Compound; Case; Method; Remark; Energy separation EC − ET for the +2/0 transition between the lowest-energy sites of the two charge states [eV]
vacant O site in amorphous InGaZnO₄ (3 K/ps quench); averaged over samples; DD-PBE0; "a learned potential made the glass; not checked against measurements; some of its traps are shallow in r2SCAN, and may ionise in a larger cell"; 0.16